Calculated properties

Calculations on the (0 0 1) surface plane of CrB-type calcium monosilicide (space group Cmcm) (d_slab = 5.8 Å) with PBEsol yield a nearest-neighbor distance averaged over all atoms of 2.726 Å, a slab thickness d between the centres of the outermost atoms of 4.143 Å and a minimum atomic pair distance r_min of 2.366 Å.

With PBE+D3(BJ), we obtain for a sheet of In2GaSe3 (space group Cm) (2L) a conduction band minimum below the vacuum level of 4.45 eV.

Calculations on ordered Cd0.5Mg0.5Al1.5Ga0.5O4 (space group R3m) with PBEsol yield a V/N of 10.2 A^3/atom.

With PBE, we obtain for a (11-20) film of Ni (about 8 Å thick, with Co for the outermost Ni) a calculated energy gap of 0.00 eV.

Calculations on the (11-20) surface of alpha-Ti (space group P63/mmc) (7.3 Å film) with PBE yield a surface energy γ of 1.88 J m⁻². As measured, Ti (P63/mmc) has a mean surface energy of 1.7 J/m².

Calculations on the (1 0 1) surface plane of ThCr2Si2-type SrCo2P2 (d_slab = 3.5 Å) with PBEsol yield a surface energy γ of 1.40 J m⁻².

Calculations on a neutral nitrogen vacancy (next to 2 Al, 2 In and 2 Sc) in Sc2InAl3N6 (space group Cm) (36 atoms per supercell) with r2SCAN yield an average outward displacement of the defect's nearest neighbors of 0.015 Å and a maximum change in position of a host atom of 0.185 Å.

Calculations on a neutral silicon vacancy in ScInSi2O7 (space group C2) (33-atom cell, μi = μi(pure element)) with r2SCAN yield a defect formation enthalpy ΔHf of 15.67 eV.

With revPBE, we obtain for a sheet of TiMoTe3Se (remark: doubtful: it includes the strain energy of another functional's geometry) a mixing energy relative to isostructural TiMoSe4 and TiMoTe4 sheets of 18.00 meV per atom.

With HSE06@PBE, we obtain for a neutral oxygen vacancy (site 4 of 4) in BaPbZr2O6 (space group Amm2) (30 atoms per supercell) a calculated highest occupied to lowest unoccupied eigenvalue gap of 2.586 eV.

Calculations on the (1 0 0) surface plane of ordered Cd0.5Hg0.5Te (space group Pmn21) (d_slab = 9.2 Å) with PBE (remark: doubtful: it includes the strain energy of another functional's geometry) yield a surface energy γ of 0.12 J m⁻².

Calculations on VNbCN (space group P3m1) with PBEsol yield an a of 2.884 Å, a lattice parameter c of 5.475 Å, a crystal density of 7.151 g/cm³, a nearest-neighbor distance averaged over all atoms of 2.126 Å and a minimum atomic pair distance r_min of 2.093 Å.